| compound | symmetry | system | method | remark | result |
|---|---|---|---|---|---|
| amorphous mixed oxide of indium, gallium and zinc in the atomic proportions 1:2:1 | - | O atom (neighbours Ga at 1.83 Å (which has 4 O), Ga at 1.91 Å (4 O), Zn at 2.02 Å (4 O); 2.09 Å from the defect) at an O vacancy holding one H (charge +1; as H on metal; the missing O was bonded to 1 In, 2 Ga and 1 Zn; nearest metals Ga at 1.8 Å, Ga at 2.1 Å, In at 2.2 Å, Zn at 2.4 Å and Zn at 3.6 Å) | LAK ΔSCF on r2SCAN geometries | not checked against measurements; a learned potential made the glass; without the cell's charged background, about 0.2 eV higher per unit of positive charge | ΔEB(O 1s) with respect to the pristine-film O average -0.01 eV |
| (001)Si/SiO2 structure (model no. 3) | - | O atom (bonded to 2 Si at 1.63 to 1.65 Å with an angle of 132°; 3.3 Å from the defect's centre; 1.7 Å into the amorphous SiO2 from the interface) at an O vacancy (charge 0; 0.4 Å into the Si from the interface) in a stack | HSE06 ΔSCF | atoms' shifts narrowly missed their lab check; one small model of the interface | O 1s core-level shift relative to the same atom in the defect-free structure 0.03 eV |
| Al2O3/Al0.25Ga0.75N(0001) stack | - | O atom (bonded to 3 Ga at 1.92 to 2.23 Å and 1 Al at 1.94 Å; 0.1 Å from the defect's centre; 1.4 Å into the Al0.25Ga0.75N from the interface at the Ga face (0001) of Al0.25Ga0.75N) at an N vacancy (charge +3; 1.5 Å into the Al0.25Ga0.75N from the interface at the Ga face (0001) of Al0.25Ga0.75N) in a stack | PBEsol ΔSCF on HSE06 geometries | atoms' shifts narrowly missed their lab check; one small model of the interface; the glass has partly ordered; includes a wider rearrangement of the stack; atoms move off their sites; not converged with the cell's size | O 1s core-level shift relative to the same atom in the defect-free structure 1.72 eV; O 1s ΔBE, initial-state part (with defect minus without, same atom) 2.50 eV |
| all-amorphous Al2O3-on-InGaZn4O7 stack | - | O atom (bonded to 3 Al at 1.77 to 1.94 Å; 4.7 Å from the defect's centre; 3.6 Å into the amorphous Al2O3 from the interface) at an O vacancy with added 2 H (charge +4; 0.1 Å into the amorphous InGaZn4O7 from the interface) in a stack | r2SCAN ΔSCF on HSE06 geometries | atoms' shifts narrowly missed their lab check; one small model of the interface; includes a wider rearrangement of the stack; the passivant doesn't stay bonded at the defect; includes this model's interface dipole | O 1s chemical shift from the average binding energy in the bulk-like region of the amorphous InGaZn4O7 in the absence of the defect 1.39 eV |
| HfO2/SiO2/Si(110) | - | O atom (bonded to 2 Si at 1.62 to 1.65 Å with an angle of 139°; 3.3 Å from the defect's centre; 0.6 Å into the amorphous SiO2 from the Si/SiO2 interface at the channel's lower face) at a Si dangling bond (backed by three Si, a centre of the Pb family) (charge 0; spin moment 1 μB; 0.9 Å into the Si from the Si/SiO2 interface at the channel's lower face) in a stack | PBEsol ΔSCF on HSE06 geometries | atoms' shifts narrowly missed their lab check; one small model of the interface; the mean of any spin-split line | O 1s core-level shift relative to the mean binding energy inside the defect-free amorphous SiO2 on the channel's upper face -0.75 eV |
| OH-terminated α-cristobalite SiO2(101) bearing 4.9 single Si–OH groups per square nanometer | - | O atom (in C2H7HfO2S; bonded to C and Hf; one of 2 alike) of the adsorbed product of the step O-Hf(OMe)3* + H2S → O-Hf(OMe)2(SH)* + MeOH (earlier: Hf(OMe)4 monomer binds at O-H and loses OMe as MeOH), coverage 0.61 per nm² | r2SCAN ΔSCF on r2SCAN+rVV10 geometries | not checked against measurements; the product may have lower forms | EB(O 1s) − EB(O 1s of O bonded to C and Hf in Hf(OMe)4 gas) 0.32 eV; initial-state part of the O 1s shift (relative to O bonded to C and Hf in gaseous Hf(OMe)4) 1.01 eV; final-state (screening) part of the O 1s shift (relative to O bonded to C and Hf in gaseous Hf(OMe)4) -0.69 eV |
| SiO2 over Si3N4 | - | O atom (bonded to 2 Si at 1.59 to 1.61 Å with an angle of 134°; 4.1 Å from the defect's centre; 0.7 Å into the amorphous SiO2 from the interface) at an O vacancy (charge 0; 2.7 Å into the amorphous SiO2 from the interface) in a stack | r2SCAN ΔSCF on HSE06 geometries | atoms' shifts narrowly missed their lab check; one small model of the interface | O 1s chemical shift from the average binding energy in the bulk-like region of the amorphous SiO2 in the absence of the defect -0.40 eV |
| amorphous indium-zinc oxide (1:3 In:Zn) | - | O atom (neighbours Zn at 1.84 Å (which has 3 O), Zn at 1.92 Å (4 O), Zn at 2.01 Å (4 O), Zn at 2.12 Å (5 O); 2.83 Å from the defect) at an O vacancy (charge +2; the missing O was bonded to 2 In and 1 Zn; nearest metals In at 2.3 Å, Zn at 2.3 Å, In at 2.7 Å, Zn at 2.8 Å and Zn at 2.9 Å) | LAK ΔSCF on r2SCAN geometries | not checked against measurements; a learned potential made the glass; without the cell's charged background, about 0.2 eV higher per unit of positive charge | ΔEB(O 1s) with respect to the pristine-film O average 0.26 eV |
| reduced-density amorphous InGaZnO4 (ρ = 4.75 g cm⁻³) | - | O atom (neighbours Ga at 1.84 Å (which has 4 O), Zn at 2.02 Å (4 O), In at 2.09 Å (6 O)), defect-free, quenched sample 3 | HSE06 ΔSCF on r2SCAN geometries | not checked against measurements; a learned potential made the glass | ΔEB(O 1s) with respect to the pristine-film O average -0.19 eV |
| bare h-La2O3(0001) | - | surface O atom (bonded to 2 La, and to Hf of the adsorbate; 0.9 Å above the adsorbate-free surface's top heavy atom) beside the adsorbed product of the step HfCl4 → HfCl3* + Cl*, coverage 0.83 per nm² | HSE06 ΔSCF on r2SCAN+rVV10 geometries | its lab check passed, but had no case like this; the substrate's O line converged slowly; the product may have lower forms; a little less sure, as it converged slowly | ΔEB(O 1s) relative to the substrate line 1.29 eV |
| SiO2/GaN(1-100) stack | - | O atom (bonded to 1 Si at 1.59 Å and 1 Ga at 1.79 Å with an angle of 121°; 0.7 Å into the amorphous SiO2 from the interface) in a stack | PBEsol ΔSCF on HSE06 geometries | atoms' shifts narrowly missed their lab check; one small model of the interface | oxygen 1s binding energy minus its average over the interior of the amorphous SiO2 layer -1.38 eV; ΔEB(O 1s, initial state) relative to the amorphous SiO2 interior mean -0.38 eV; final-state contribution to the O 1s core-level shift relative to the mean line inside the amorphous SiO2 -1.00 eV |
| amorphous mixed oxide of indium, gallium and zinc in the atomic proportions 4:2:3 | - | O atom (neighbours In at 2.08 Å (which has 5 O), In at 2.09 Å (5 O), In at 2.11 Å (4 O); 2.45 Å from the defect) at interstitial H (charge -1; as H on metal; nearest metals In at 1.8 Å, In at 2.2 Å, Zn at 2.4 Å, In at 2.5 Å and In at 3.1 Å) | LAK ΔSCF on r2SCAN geometries | not checked against measurements; a learned potential made the glass; usually not the lowest form at this charge; without the cell's charged background, about 0.2 eV higher per unit of positive charge | ΔEB(O 1s) with respect to the pristine-film O average -0.59 eV |
| MgO | Fm-3m, No. 225 | Ga_Mg, charge +1, atom: O with 1 Ga at 2.03 Å and 5 Mg at 2.12 to 2.20 Å, 2.0 Å from the defect | HSE06 ΔSCF on r2SCAN geometries | such values missed their lab check | O 1s core-level shift relative to the perfect crystal 0.76 eV |
| amorphous gallium-zinc oxide (1:1 Ga:Zn) | - | O atom (neighbours Ga at 1.82 Å (which has 4 O), Zn at 1.97 Å (3 O), Zn at 1.98 Å (4 O); 2.76 Å from the defect) at interstitial H (charge -1; as H on metal; nearest metals Zn at 1.7 Å, Zn at 1.9 Å, Ga at 2.4 Å, Ga at 3.2 Å and Zn at 3.3 Å) | LAK ΔSCF on r2SCAN geometries | not checked against measurements; a learned potential made the glass; usually not the lowest form at this charge; without the cell's charged background, about 0.2 eV higher per unit of positive charge | ΔEB(O 1s) with respect to the pristine-film O average -0.60 eV |
| amorphous mixed oxide of indium, gallium and zinc in the atomic proportions 1:3:2 | - | O atom (neighbours Ga at 1.84 Å (which has 4 O), Ga at 1.92 Å (3 O), In at 2.14 Å (5 O); 3.29 Å from the defect) at an O vacancy holding one H (charge -1; as H on metal; the missing O was bonded to 3 Ga; nearest metals Ga at 1.6 Å, Ga at 1.8 Å, Ga at 2.1 Å, Ga at 3.4 Å and Ga at 3.6 Å) | HSE06 ΔSCF on r2SCAN geometries | not checked against measurements; a learned potential made the glass; metals trap two of the electrons, and in HSE06 such forms are almost never as stable as charge +1; without the cell's charged background, about 0.2 eV higher per unit of positive charge | ΔEB(O 1s) with respect to the pristine-film O average -0.26 eV |
| monoclinic HfO2 | P21/c | Sn on Hf's site next to interstitial N, charge -1, on the O site with 3 Hf at 2.04 to 2.14 Å, atom: O with 2 Hf at 2.01 to 2.06 Å and 1 Sn at 2.19 Å, 2.2 Å from the defect | PBEsol ΔSCF on r2SCAN geometries | such values missed their lab check | ΔEB(O 1s) relative to the same site in the perfect lattice -0.39 eV; O 1s core-level binding energy shift relative to the average over O sites in the perfect crystal -0.63 eV |